First-principles data

Q: What does PBEsol on HSE06 geometries give for the point defect Hg(Si) in β-Si3N4 in P63/m, hexagonal (charge 0, spin 1, about Cs symmetry, nucleus: N with 2 Si at 1.73 Å and 1 Hg at 2.16 Å, with the most spin)?
A: The isotropic ¹⁴N hyperfine coupling a is 8.84 MHz, the axial ¹⁴N hyperfine coupling b (A∥ = a + 2b) is 12.8 MHz, the quadrupole coupling eQVzz/h of ¹⁴N is 2.60 MHz and the net spin on the atom (in its Voronoi cell) is 0.572 electrons.